amorphous Ga-Zn oxide (Ga:Zn = 1:1), Ga atom (neighbours O at 1.85, 1.87 and 1.91 Å; H at 1.55 Å; nearest metal Ga at 3.09 Å; 1.55 Å from the defect) at interstitial H (charge -1; as H on metal; nearest metals Ga at 1.6 Å, Ga at 2.5 Å, Zn at 2.7 Å, Ga at 2.8 Å and Zn at 3.0 Å); DFT (r2SCAN) (remark: such values missed their lab check; a learned potential made the glass; usually not the lowest form at this charge; includes a lasting rearrangement of the glass); ⁷¹Ga quadrupole coupling C_Q (eQV_zz/h) -23.2 MHz; η (EFG) 0.28
non-crystalline In-Ga oxide of metal composition In:Ga = 1:2, Ga atom (bonded to 5 O at 1.85 to 2.04 Å), pristine, quenched model 7; r2SCAN with semicore states (remark: such values missed their lab check; a learned potential made the glass); ⁷¹Ga quadrupole coupling C_Q (eQV_zz/h) -11.7 MHz
non-crystalline Ga-Zn oxide of metal composition Ga:Zn = 2:1, Ga atom (bonded to 4 O; 3.89 Å from the defect) at interstitial H (charge +1; as a hydroxyl; nearest metals Ga at 2.2 Å, Ga at 2.4 Å, Ga at 2.6 Å, Ga at 3.1 Å and Zn at 3.3 Å); LAK on r2SCAN geometries (remark: such values missed their lab check; a learned potential made the glass); ⁷¹Ga quadrupole coupling C_Q (eQV_zz/h) 20.5 MHz
a-InGaZnO (In:Ga:Zn = 2:3:1), Ga atom (bonded to 4 O; to 5 O without the defect; 2.49 Å from the defect) at interstitial H (charge +1; as a hydroxyl; nearest metals Ga at 2.3 Å, Ga at 2.5 Å, Ga at 2.5 Å, Ga at 2.9 Å and Zn at 3.0 Å); DFT (r2SCAN) (remark: such values missed their lab check; a learned potential made the glass; includes a lasting rearrangement of the glass); ⁷¹Ga quadrupole coupling C_Q (eQV_zz/h) 13.9 MHz; η (EFG) 0.82
non-crystalline In-Ga oxide of metal composition In:Ga = 1:5, Ga atom (bonded to 4 O; 3.72 Å from the defect) at interstitial H (charge +1; as a hydroxyl; nearest metals Ga at 2.4 Å, Ga at 2.6 Å, Ga at 2.7 Å, In at 2.8 Å and In at 2.9 Å); LAK on r2SCAN geometries (remark: such values missed their lab check; a learned potential made the glass); ⁷¹Ga quadrupole coupling C_Q (eQV_zz/h) 32.5 MHz
a-InGaZnO (In:Ga:Zn = 1:4:1), Ga atom (bonded to 4 O at 1.76 to 1.99 Å), pristine, quenched model 7; r2SCAN with semicore states (remark: such values missed their lab check; a learned potential made the glass; the sign means little, as η is near 1); ⁷¹Ga quadrupole coupling C_Q (eQV_zz/h) -39.3 MHz
non-crystalline Ga-Zn oxide of metal composition Ga:Zn = 1:2, Ga atom (bonded to 4 O at 1.81 to 1.87 Å) (the higher in coupling of 2 such), pristine, quenched model 5; r2SCAN with semicore states (remark: such values missed their lab check; a learned potential made the glass); ⁷¹Ga quadrupole coupling C_Q (eQV_zz/h) 14.7 MHz
non-crystalline Ga-Zn oxide of metal composition Ga:Zn = 5:1, Ga atom (bonded to 4 O; to 5 O without the defect; 1.65 Å from the defect) at an O vacancy (charge 0; the missing O was bonded to 3 Ga; nearest metals Ga at 1.6 Å, Ga at 1.7 Å, Ga at 2.1 Å, Zn at 2.8 Å and Ga at 3.0 Å); DFT (r2SCAN) (remark: such values missed their lab check; a learned potential made the glass); ⁷¹Ga quadrupole coupling C_Q (eQV_zz/h) 22.9 MHz; η (EFG) 0.48
amorphous In-Ga-Zn oxide (In:Ga:Zn = 1:3:2), Ga atom (neighbours O at 1.82, 1.84 and 1.86 Å; H at 1.60 Å; nearest metal Zn at 2.99 Å; 1.6 Å from the defect) at an O vacancy with one H 2.2 Å away (charge -1; as H on metal; the missing O was bonded to 3 Ga; the metals nearest to the vacant site are Ga at 1.6 Å, Ga at 1.6 Å, Ga at 2.5 Å, Ga at 3.2 Å and Ga at 3.3 Å); LAK on r2SCAN geometries (remark: such values missed their lab check; a learned potential made the glass; metals trap two of the electrons, and in HSE06 such forms are almost never as stable as charge +1; the sign means little, as η is near 1); ⁷¹Ga quadrupole coupling C_Q (eQV_zz/h) -8.7 MHz; η (EFG) 1
low-density amorphous structure of InGaZnO4 at 5.53 grams per cubic centimetre, Ga atom (bonded to 4 O; 3.26 Å from the defect) at interstitial H (charge +1; as a hydroxyl; nearest metals In at 2.7 Å, In at 2.8 Å, In at 3.0 Å, Ga at 3.2 Å and Ga at 3.3 Å); HSE06 on r2SCAN geometries (remark: such values missed their lab check; a learned potential made the glass; includes a lasting rearrangement of the glass); ⁷¹Ga quadrupole coupling C_Q (eQV_zz/h) 18.0 MHz
a-InGaZnO (In:Ga:Zn = 1:1:4), Ga atom (bonded to 4 O; 3.60 Å from the defect) at an O vacancy (charge 0; the missing O was bonded to 2 In and 2 Zn; nearest metals In at 1.5 Å, Zn at 1.8 Å, Zn at 2.2 Å, Ga at 3.0 Å and In at 3.1 Å); HSE06 on r2SCAN geometries (remark: such values missed their lab check; a learned potential made the glass); ⁷¹Ga quadrupole coupling C_Q (eQV_zz/h) -27.3 MHz
amorphous In-Ga oxide (In:Ga = 1:1), Ga atom (bonded to 5 O; to 4 O without the defect; 3.60 Å from the defect) at an O vacancy holding one H (charge -1; as H on metal; the missing O was bonded to 3 In and 1 Ga; nearest metals Ga at 1.5 Å, In at 2.4 Å, In at 2.4 Å, In at 2.5 Å and Ga at 3.6 Å); LAK on r2SCAN geometries (remark: such values missed their lab check; a learned potential made the glass; it may ionize in a larger cell; metals trap two of the electrons, and in HSE06 such forms are almost never as stable as charge +1); ⁷¹Ga quadrupole coupling C_Q (eQV_zz/h) 11.5 MHz